- orthorhombic Nb<sub>4</sub>Rh<sub>5</sub>Ga (Pmmm, #47): r²SCAN R at λ = 450 nm 58 %, R at λ = 550 nm 61 %, R at λ = 633 nm 61 %, R at λ = 650 nm 61 %
- monoclinic Pd<sub>2</sub>PtZn<sub>8</sub> (C2/m, #12): r²SCAN R at λ = 450 nm 43 %, R at λ = 550 nm 61 %, R at λ = 633 nm 66 %, R at λ = 650 nm 66 %
- hexagonal Sc<sub>5</sub>ZnSn<sub>3</sub> (P6<sub>3</sub>/mcm, #193): r²SCAN R at λ = 450 nm 42 %, R at λ = 550 nm 49 %, R at λ = 633 nm 51 %, R at λ = 650 nm 51 %
- trigonal Sr<sub>3</sub>Mn<sub>2</sub>WO<sub>9</sub> (P-3m1, #164): r2SCAN+U R at λ = 450 nm 10 %, R at λ = 550 nm 16 %, R at λ = 633 nm 24 %, R at λ = 650 nm 24 %
- Hf2AsS2 (R-3m): r2SCAN+rVV10 R at λ = 450 nm 27 %, R at λ = 550 nm 25 %, R at λ = 633 nm 33 %, R at λ = 650 nm 34 %
- rhombohedral Sc<sub>2</sub>MgRh<sub>4</sub>Ga (R-3m, #166): r²SCAN R at λ = 450 nm 45 %, R at λ = 550 nm 42 %, R at λ = 633 nm 57 %, R at λ = 650 nm 58 %
- Y5Rh6In (Immm): r²SCAN R at λ = 450 nm 34 %, R at λ = 550 nm 42 %, R at λ = 633 nm 52 %, R at λ = 650 nm 53 %
- hexagonal ZrPtAl (P-62c, #190): r²SCAN R at λ = 450 nm 51 %, R at λ = 550 nm 59 %, R at λ = 633 nm 55 %, R at λ = 650 nm 55 %
- monoclinic La<sub>3</sub>Au<sub>4</sub>Ge<sub>4</sub> (C2/m, #12): r²SCAN R at λ = 450 nm 45 %, R at λ = 550 nm 47 %, R at λ = 633 nm 49 %, R at λ = 650 nm 49 %
- monoclinic NiBi<sub>3</sub> (P2<sub>1</sub>/m, #11): r2SCAN+rVV10 R at λ = 450 nm 61 %, R at λ = 550 nm 60 %, R at λ = 633 nm 61 %, R at λ = 650 nm 62 %
- tetragonal LaPt<sub>2</sub>Au<sub>4</sub> (I4/mmm, #139): r²SCAN R at λ = 450 nm 46 %, R at λ = 550 nm 48 %, R at λ = 633 nm 57 %, R at λ = 650 nm 60 %
- orthorhombic In<sub>5</sub>GaSn (Imma, #74): r²SCAN R at λ = 450 nm 88 %, R at λ = 550 nm 89 %, R at λ = 633 nm 89 %, R at λ = 650 nm 89 %